Simulation summary

Within a collision-limit estimate on PBE0-D3(BJ) with Lindemann falloff, the gas-phase reaction IrH(PF3)4 → IrH(PF3)3 + PF3 (remark: not checked against measurements) is found to have a log10 of an upper bound on the rate constant in s⁻¹ (300 °C, in 100 Pa of N2) of 4.3.